DFT results

Q: What does PBE give for the (110) tetragonal ordered Hf0.5Ti0.5O2 surface in I41md (4.7 Å thick layer)?
A: The E_vac − E_CBM is 3.97 eV.

Task: estimate the TPSS result for a free-standing 2D crystal of rhombohedral ordered InSe0.5S0.5 in R3m (1-layer slab) (remark: doubtful).
Answer: E_vac − E_CBM 4.43 eV

Q: What does r²SCAN+rVV10 give for a free-standing 2D crystal of hexagonal boron nitride in P-6m2 (4 monolayers) (remark: doubtful)?
A: The E_vac − E_CBM is 1.19 eV.
As measured, BN (cubic, F-43m) has an electron affinity of -0.3 eV.

Task: estimate the r²SCAN+rVV10 result for the (100) tetragonal zirconia surface (7.2 Å thick layer).
Answer: E_vac − E_CBM 2.22 eV
Measurements on ZrO2 (phase not stated) find an electron affinity of 2.5 eV.